Computed values

With HSE, we obtain for the (001) surface plane of triclinic GaZn3Sr3 (P-1) (14.6 Å film) (remark: doubtful: the cell's symmetry or starting geometry may have kept it from a lower structure) a work function φ of 3.34 eV.

Calculations on the (101) surface plane of tetragonal Ga4CuCo5 (P4/mmm) (11.1 Å film) with BEEF-vdW yield a work function φ of 4.26 eV.